Calculated properties

amorphous Si3N4 with 4.3 NH2 and 4.3 NH per nm², reaction N-H* + Ru(EtCp)2 → N-Ru(EtCp)* + EtCpH (Ru(EtCp)2 = bis(ethylcyclopentadienyl)ruthenium) at a full inhibitor layer of HCOOH (bound by HCOOH + NH2* → CHO2* + NH3; 4.3 per nm²), less one molecule per cell,, 1.16 nm² cell by ωB97M-V//r2SCAN+rVV10 (remark: not checked against measurements; its edge-sharing tetrahedra may be unusually reactive; one patch of a glass that a learned potential made; the separated products may be too high; the slab has a lower form) => overall reaction energy, separated reactants to separated products 2.50 eV
gaseous RhMeF, name: fluoro(methyl)rhodium by ωB97M-V//ωB97X-D3(BJ) => Rh 4d weight in the excess-electron MO of the relaxed anion 41 %, Rh 5s weight in the excess-electron MO of the relaxed anion 39 %, C 2p weight in the excess-electron MO of the relaxed anion 17 %, r_rms of the extra electron's orbital in the relaxed anion 1.7 Å